{"formula": "H2O* → OH* + H* on Rh(111) precovered with 7.9 O/nm²", "case": "1.01 nm² cell", "xc": "harmonic transition-state theory on rev-vdW-DF2", "remark": "this method missed its lab check on clean surfaces' barriers; the barrier may be too high, as the path starts above the reactants' lowest state; the layer rearranges into a higher form than its reference, and a lower one may exist; the search may have missed a lower arrangement of the layer", "log₁₀ of the reaction probability per gas-surface collision at 300 °C, without blocking by the layer": -15.8}